Simulation summary

We ran PBEsol on Mn$_{3}$Co$_{3}$GaGe (manganese cobalt gallium germanide) [P4mm, #99] (under uniaxial strain of -2% in the [001] direction) and found that its net magnetization is 1.16 Bohr magnetons per atom.
We ran SevenNet-l3i5 (machine-learned potential) on InGaAlN3 [P3m1] and found that its mean atomic volume is 12.7 A^3/atom.
When ordered Sc$_{0.75}$Ga$_{0.25}$N [C2/m, #12] is calculated with r2SCAN, the mean atomic volume is 11.0 A^3/atom.
When a two-dimensional structure of gallium(II) selenide (in-plane strain: +1.6%, biaxial) is calculated with PET-MAD-S 1.6 (machine-learned potential), the minimum optical phonon frequency ω$_{min}$ at the Γ point (imaginary modes negative) is 53.08 1/cm.